Calculated properties

With r²SCAN, we obtain for CuBe [Pm-3m] ((112)[-1-11] shear loading, all other σ_ij = 0) (remark: the structure may change to another form before the highest stress) a shortest interatomic distance d(Cu–Cu) at the highest stress for pairs that were neighbours before straining of 2.46 Å, a maximum Cu-Cu distance at maximum stress among pairs that are neighbors at zero strain of 3.20 Å, a shortest interatomic distance d(Be–Be) at the highest stress for pairs that were neighbours before straining of 2.46 Å, a maximum Be-Be distance at maximum stress among pairs that are neighbors at zero strain of 3.20 Å, a shortest Cu–Be bond length at peak stress among bonds present in the unstrained crystal of 2.33 Å and a longest Cu-Be distance at maximum stress among pairs that are neighbours in the undeformed lattice of 2.40 Å. With r²SCAN, we obtain for an O atom (bonded to 2 In and 1 Ga; 3.22 Å from the defect) at an O vacancy (charge 0; the missing O was bonded to 1 In and 2 Ga; nearest metals Ga at 1.5 Å, In at 1.9 Å, Ga at 2.4 Å, Ga at 3.3 Å and Ga at 3.7 Å) in amorphous multicomponent oxide with In, Ga and Zn cations in a mole ratio of 2:3:1 (remark: not checked against measurements; a learned potential made the glass; with the core hole its sign may differ) an initial-state O 1s core-level binding energy shift relative to the O average in the defect-free film of -0.33 eV and a ΔE_B(O 1s, initial state) with respect to the same site in the defect-free cell of -0.04 eV. Calculations on cleavage of WCl6* into WCl5* + Cl* on a tetragonal WSi2(112) slab terminated by Si and pre-covered by 3.2 N(CH3)2 per nm² (slab area 1.24 × 10⁻¹⁴ cm² per cell) with r2SCAN+rVV10//rev-vdW-DF2 (remark: the same calculation in rev-vdW-DF2 missed its lab check on clean surfaces' barriers) yield a coverage-induced shift of the transition-state energy from its clean-surface value, both relative to the gas phase of 0.22 eV. Calculations on an individual Ta atom on the (111) surface of Pd with transition-state theory on r2SCAN+rVV10 (remark: this method missed its lab check on barriers; the slab's magnetism may be an artefact; the prefactor is assumed, and may be tenfold off; only a scale, as the barrier is under 3 kT) yield a hop frequency per pathway in the easiest direction at 25 °C of 3.5e+11 s⁻¹, a hop frequency per pathway in the easiest direction at 100 °C of 7.8e+11 s⁻¹, a hop frequency per pathway in the easiest direction at 250 °C of 2.1e+12 s⁻¹ and a hop frequency per pathway in the easiest direction at 400 °C of 3.9e+12 s⁻¹. With LAK on r2SCAN geometries, we obtain for a Ga atom (neighbours O at 1.91, 1.91, 1.95, 1.96, 1.98 and 2.29 Å; nearest metal Ga at 2.88 Å; 2.48 Å from the defect) at interstitial H (charge +1; as a hydroxyl; nearest metals Ga at 2.4 Å, Ga at 2.5 Å, Ga at 2.5 Å, Ga at 2.6 Å and Ga at 3.0 Å) in glassy Ga2O3 (remark: such values missed their lab check; a learned potential made the glass) a ⁷¹Ga quadrupolar coupling constant C_Q of 11.6 MHz and an electric field gradient asymmetry parameter of 0.68. Calculations on the reaction 2 HfSi(s) + SiH2Cl2(g) → 3/2 HfSi2(s) + 1/2 HfCl4(g) + H2(g) with RPBE//rev-vdW-DF2 (remark: this method missed its lab check, putting depositions too far uphill) yield a ΔE_elec of reaction of -0.59 eV, a reaction Gibbs energy at 200 °C with all gaseous species at partial pressures of 1 bar of -0.87 eV, a reaction Gibbs energy at 300 °C with all gaseous species at partial pressures of 1 bar of -0.92 eV and a reaction Gibbs energy at 400 °C with all gaseous species at partial pressures of 1 bar of -0.97 eV. With B3LYP-D4/C-PCM with no outer waters, we obtain for the aqueous species WOCl(OH)4²⁻ (octahedral structure, 2S + 1 = 2) a harmonic frequency of the highest-energy normal mode of 3822 cm⁻¹. Calculations on a surface Hf atom (bonded to 6 O, and to Cl of the adsorbate; 1.4 Å below the adsorbate-free surface's top heavy atom) beside intact adsorbed SiMeCl3 on amorphous HfO2 with 6.7 OH per nm² (coverage 0.84 per nm²) with r2SCAN ΔSCF on r2SCAN+rVV10 geometries (remark: its lab check passed, but had no case like this; one small patch, and a learned potential made the glass; at best metastable, as a reacted form is lower; a bond of the surface opens; less sure for a transition metal in a compound) yield a ΔE_B(Hf 4f7/2) relative to the substrate line of 0.72 eV, an initial-state Hf 4f7/2 chemical shift referenced to the substrate signal of 0.46 eV and a final-state relaxation term in BE(Hf 4f7/2) − BE(substrate Hf 4f7/2) of 0.26 eV. Calculations on a C atom (bonded to 2 H, N and C; one of 4 alike) of intact adsorbed Hf(NEtMe)4 on Mo(110) (clean surface) (surface coverage 0.65 nm⁻²) with PBEsol ΔSCF on r2SCAN+rVV10 geometries (remark: its lab check passed, but had no case like this) yield a binding energy of the C 1s photoemission line (zero at the Fermi level, calibrated using one measured line) of 285.56 eV. Calculations on the reaction Si-C + H2 → Si-H + H-C of one molecule with one Si-C bond in hydrogenated amorphous silicon carbonitride (SiCN:H) with 21% H (modelled as Si46N32C26H28) (at one 2.03 Å bond picked for a low transition state, with the attacked Si bonded to 2 N and 2 C, and the leaving C to 4 Si at angles of 112°, 121° and 131° to the bond, in the product) with r2SCAN+rVV10 (remark: the glass is a bond-switching model) yield a partial charge of the attacked silicon from Bader analysis of 2.89 e, a Bader charge of the leaving carbon of -1.98 e, a Bader effective charge of the attacking H atom from the molecule of -0.66 e and a Bader charge on the transferred H atom of -0.02 e. With PBEsol + harmonic transition-state theory on rescaled r2SCAN geometries and vibrations, we obtain for Br migration by the interstitial mechanism in Al [Fm-3m] (remark: not checked against measurements; the small cell strains the interstitial, raising its energy; the small cell strains the saddle, raising its energy; the barrier differs much at the rougher settings that chose the path; most of the impurity would be trapped at vacancies, so a measured diffusivity would be lower) a base-10 logarithm of the diffusivity D (m²/s) at 100 °C of -10.5, a base-10 logarithm of the diffusivity D (m²/s) at 400 °C of -8.6, a base-10 logarithm of the diffusivity D (m²/s) at 800 °C of -7.7, an apparent activation energy of the diffusion coefficient at 400 °C of 0.31 eV and a log₁₀[D₀/(m² s⁻¹)] at 400 °C of -6.2. Calculations on the elementary step MoN(CO)2* → Mo(CO)2* + N* over Mo/N-terminated β-Mo2N(001) with harmonic transition-state theory on r2SCAN+rVV10//rev-vdW-DF2 (remark: the same calculation in rev-vdW-DF2 missed its lab check on barriers; the surface itself rearranges) yield a log10 of the reverse rate constant in s⁻¹ at 300 °C, per site at unit coverages of 2.9.